DFT results

## cubic CdS [F$\bar{4}$3m, no. 216], chromium at an interstitial site (Cr$_{\mathrm{i}}$)
r²SCAN with HSE06 band edges results
remark: a lower state may be missing; a charge may not be stable; a further charge may be stable
q$_{max}$ (stable charge states): 3 e